At the r²SCAN level, InNi2Y2 in Immm, no. 71 shows an E_form of -0.51 eV per atom.
At the r²SCAN level, Hf2Au3Rh in P4mm shows an E_form of -0.71 eV per atom.
According to HSE06+D3(BJ), PtHf2Se6 in R-3, no. 148 has an average volume per atom of 22.7 Å3/atom.
At the HSE level, ordered Sr0.5Ca0.5YAu2Zn2 in C2/m, no. 12 (+2.4% biaxial strain parallel to (001)) shows an average volume per atom of 23.3 Å3/atom.
At the r²SCAN level, Ir2LaB2N in I4/mmm, no. 139 (-0.8% uniaxial deformation along [001]) shows an average volume per atom of 12.8 Å3/atom.
According to rev-vdW-DF2, RaAl2Br6 in R3 (remark: doubtful) has a mh* (harmonic average over directions) of 2.099 m_e.
According to r²SCAN, InGaMgO4 in Imma has a me* of 0.29 m_e.
According to LDA, La2AlTe in P4/mmm has a D(E) averaged from about 0.2 eV below to about 0.2 eV above EF of 0.777 states/eV per atom and a ⟨vF⟩ of 3.164 10⁵ m/s.
According to GGA-PBEsol, VWNb2C4 in Cm, no. 8 has a D(E) averaged from about 0.2 eV below to about 0.2 eV above EF of 0.666 states/eV per atom, a modulus of rigidity (Hill average) of 153.1 GPa, a Young's modulus (Voigt–Reuss–Hill average) of 394.7 GPa, a Poisson's ratio νH in the Hill approximation of 0.289, a polycrystalline longitudinal sound velocity of 7.469 km/s and a vt (polycrystal) of 4.070 km/s.
According to GGA-PBEsol, SnTiTe in P4/nmm, no. 129 has an in-plane ρ0 × λ (⊥ c) of 30.96 10⁻¹⁶ Ω m², a Poisson's ratio νH in the Hill approximation of 0.238, a polycrystalline longitudinal sound velocity of 4.699 km/s, a vt (polycrystal) of 2.756 km/s and a Debye temperature from elastic wave velocities of 326.1 K.
At the GGA-PBEsol level, CuRuAlCo in I4/mmm, no. 139 shows a D(E) averaged from about 0.4 eV below to about 0.4 eV above EF of 0.946 states/eV per atom, a spin polarization ratio near the Fermi energy of -25.27 %, a modulus of rigidity (Hill average) of 68.96 GPa, a Young's modulus (Voigt–Reuss–Hill average) of 185.1 GPa, a highest Γ-point phonon frequency of the simulation cell of 340.1 cm-1 and a highest spin magnetic moment among all atomic sites of 1.171 μB.
At the GGA-PBEsol level, ordered TaSi0.5Ge1.5 in P3m1, no. 156 shows a lowest zone-centre optic mode frequency (negative when imaginary) of -43.65 cm-1.